SbAsSe3 (space group Pnma, no. 62), light: sun, lifetime: 1, gap: HSE06, bands: semilocal by AMSET (on r2SCAN's bands) → electron mobility μn in the solar cell 85.3 cm²/Vs, hole drift mobility in the PV cell 8.1 cm²/Vs
Sn9TiO20 (space group C2/m, no. 12) by AMSET (on r2SCAN's bands) → electron mobility μn in the solar cell 224.7 cm²/Vs, hole drift mobility in the PV cell 15.6 cm²/Vs
Cd2OS (space group I-42d, no. 122) by AMSET (on r2SCAN+U's bands) → electron mobility μn in the solar cell 521.1 cm²/Vs, hole drift mobility in the PV cell 15.9 cm²/Vs
IrSbTe (space group P2_13, no. 198) by AMSET (on r2SCAN's bands) → electron mobility μn in the solar cell 87.7 cm²/Vs, hole drift mobility in the PV cell 287.4 cm²/Vs
ordered BeSn0.5Si0.5P2 (space group I-4, no. 82) by AMSET (on r2SCAN's bands) → electron mobility μn in the solar cell 540.5 cm²/Vs, hole drift mobility in the PV cell 416.4 cm²/Vs
Zn2CuCa2P3 (space group P6_3/mmc, no. 194) by AMSET (on r2SCAN's bands) → electron mobility μn in the solar cell 92.4 cm²/Vs, hole drift mobility in the PV cell 165.2 cm²/Vs